compound  space group  functional  remark  highest optical phonon frequency at Γ [cm-1]
rhombohedral MoK3O3F3  R3  DFT (r2SCAN)  without LO-TO splitting  908
tetragonal Y2SiTe  P4/mmm  HSEsol  without LO-TO splitting  242